Mg6Pd8SbAs [P2/m] / r²SCAN / ΔEf -0.66 eV per atom
Cd4LuNi16Y3 [P-43m, #215] / r²SCAN / ΔEf -0.33 eV per atom
Al3Cu3Pt4 [P3m1, #156] / WC (remark: doubtful: it includes the strain energy of another functional's geometry) / ΔEf -0.48 eV per atom
C3TaTi2 [P-3m1, #164] / optB88-vdW (remark: doubtful: it includes the strain energy of another functional's geometry) / ΔEf -0.97 eV per atom
Ag2Pt3 [I4/mmm, #139] / GGA-PBEsol / ΔEf 0.01 eV per atom
MnMoO6Sc2 [R3, #146] / rSCAN (remark: doubtful: it includes the strain energy of another functional's geometry) / ΔEf -2.87 eV per atom
ordered InP0.75Sb0.25 [R3m, #160] / LDA (remark: doubtful: it includes the strain energy of another functional's geometry) / ΔEf -0.14 eV per atom
C40 Si2Ta / HSE06 / ΔEf -0.54 eV per atom; vs measured: formation enthalpy = -119.3 kJ/mol (298 K)
Hf4Cu11Ni [Cm] / HSE06 (remark: doubtful: it includes the strain energy of another functional's geometry) / ΔEf -0.11 eV per atom
AgPdAu2Sn16 [P2] / rMS-RPBEl (remark: doubtful: it includes the strain energy of another functional's geometry) / ΔEf -0.14 eV per atom
GaInSe3 [P21/m, #11], isolated sheet, 1-layer-thick film / HSE06+D3(BJ) (remark: doubtful: it includes the strain energy of another functional's geometry) / ΔEf -0.40 eV per atom
AuClCsF2 [C2/m, #12] / PET-MAD-S 1.6 (machine-learned potential) / ΔEf -1.72 eV per atom
Nb3ReSe8 [Cm, #8] / rVV10 / ΔEf -0.70 eV per atom
Au5Ga2PdSr2 [P4mm, #99] / r²SCAN / ΔEf -0.62 eV per atom
Ag4HfSc [P4/mmm, #123] / LDA (remark: doubtful: it includes the strain energy of another functional's geometry) / ΔEf -0.21 eV per atom
ordered In0.5Ga0.5Se [Imm2, #44], isolated sheet, 1-layer-thick film / rev-vdW-DF2 / ΔEf -0.45 eV per atom